Simulation summary

Formula; Space group; Theory; Incompressibility [GPa]
SnHgK2Te4; I-42m, tetragonal; DFT-PBEsol; 19
Ga2Cu12AuAg; Imm2, orthorhombic; PET-MAD-S 1.6 (machine-learned potential); 129
Zr6RuSi2; P-62m; PET-MAD-S 1.6 (machine-learned potential); 112
BaRhPd2Ga4; R-3m; MACE-MPA-0 (machine-learned potential); 64
PdCo3Fe4; I41/amd, tetragonal; DFT-r2SCAN; 187
ordered K0.5Na0.5LiTiCrSe4; C2/m, monoclinic; SevenNet-0 (machine-learned potential); 46
NiPd3Cu2Sn2; Pmmm; DFT-PBEsol; 165
ordered KI0.75Cl0.25; Pm-3m, cubic; DFT-PBEsol; 14
Ir2Ti2Gd; Fmmm, orthorhombic; DFT-PBEsol; 155
GaAl2PSb2; Cm; DFT-PBEsol; 62
Ba2Sr2Se3Te; Pmmm; DFT-r2SCAN; 39
PdCo2Fe3; P4/mmm, tetragonal; PET-OMat-S (machine-learned potential); 173
Ag2GeS3; Cc, monoclinic; MACE-MPA-0 (machine-learned potential); 49
PdCo3Ti4; R-3m, rhombohedral; EAM (force field); 134
Sr2SbSnP; P21/m, monoclinic; DFT-PBEsol; 34
Sr3SSe2; P-3m1; PET-OMat-S+D3(BJ) (machine-learned potential); 46
ZnSc3C; Cmcm, orthorhombic; DFT-r2SCAN; 83
MnCuCs2Cl6; I4/mmm, tetragonal; SevenNet-0 (machine-learned potential); 16
Y5PtSe4; I4/mmm; PET-OMat-S (machine-learned potential); 76
Sb2Te3Se2; Cm, monoclinic; r2SCAN+D3(BJ); 12
SnGaInZnN4; Pm, monoclinic; GAM; 117
HfTa2Rh3Zn6; Cmm2; PET-MAD-S 1.6 (machine-learned potential); 132
ZnLi2SiSeSTe2; P1, triclinic; PET-MAD-S 1.6+D3(BJ) (machine-learned potential); 40
Pt6Ag2Zn; Fmmm; MACE-MPA-0 (machine-learned potential); 176